PBEsol on HSE06 geometries run on m-HfO₂, Cd_Hf defect, charge -1, spin 1/2, about C1 symmetry, nucleus: O with 2 Hf at 1.98 to 2.04 Å and 1 Cd at 2.15 Å, 2.76 Å from the atom with the most spin (remark: this charge is never the stable one) finished: ¹⁷O Fermi contact term = -11.0 MHz, anisotropic part b of the ¹⁷O hyperfine interaction (A∥ = a_iso + 2b) = -9.83 MHz, electric quadrupole interaction constant eQV_zz/h of O-17 = -1.93 MHz, integrated spin magnetization in the atom's Voronoi volume = 0.061 electrons
HSE06 hybrid DFT run on ordered Hf₀.₅Zr₀.₅O₂ (Pc, #7), (Ti_Hf + Y_Hf) complex, polar orthorhombic phase, Hf and Zr in alternate (001) planes, charge 0, spin 1/2, about C1 symmetry, nucleus: Ti with 7 O at 1.87 to 2.35 Å, part of the defect, 2.14 Å from the atom with the most spin (remark: transition-metal guests' couplings missed their lab check; a lower, rearranged state exists; much of the isotropic part may be the PAW potential's error; the orbital term is left out, and may be large) finished: isotropic hyperfine parameter a for ⁴⁷Ti = 3.41 MHz